First-principles data

* R-3m PtCoO2(01-12) on P63/mmc Ta4AlC3(0001): r2SCAN+rVV10 ideal work of separation (W_sep) 4.19 J m-2, minimum interfacial distance 2.03 Å, contact potential difference Φ(film) − Φ(substrate) 0.153 eV
* P63mc InN(11-20) on I-42d AgAlSe2(101): r2SCAN+rVV10 ideal work of separation (W_sep) 1.17 J m-2, minimum interfacial distance 1.84 Å, interface dipole Δ -0.550 eV
* Au(100)/RuB₂(001), lattice match 2: r2SCAN+rVV10 ideal work of separation (W_sep) 2.96 J m-2, minimum interfacial distance 2.25 Å, contact potential difference Φ(film) − Φ(substrate) 1.59 eV
* Ti(0001) on a Ba₄Sb₂O(001) substrate: r2SCAN+rVV10 with HSE06 band edges (remark: this method failed a lab check: a barrier's change between two metals on one substrate) φBn -0.000222 eV, φBp 0.956 eV
* AgYTe₂(101)/BAsO₄(100), lattice match 2: r2SCAN+rVV10 ideal work of separation (W_sep) 0.862 J m-2, minimum interfacial distance 2.15 Å, interface dipole Δ -0.825 eV
* P42/nmc ZrO2(100) on Pnnm PtO2(010): r2SCAN+rVV10 ideal work of separation (W_sep) 1.12 J m-2, minimum interfacial distance 1.45 Å, interface dipole Δ -3.06 eV
* Bi₂Se₃O₁₀(100)/ScTaO₄(110): r2SCAN+rVV10 ideal work of separation (W_sep) 0.639 J m-2, minimum interfacial distance 1.78 Å, interface dipole Δ 0.468 eV
* Ta(110)/CuBr(110): r2SCAN+rVV10 minimum interfacial distance 2.60 Å, interface dipole Δ 0.0823 eV